crystal & symmetry & functional & volume [Å³ per atom] \\
\hline
orthorhombic NiHfSb & #62 & DFT-r2SCAN & 17.4 \\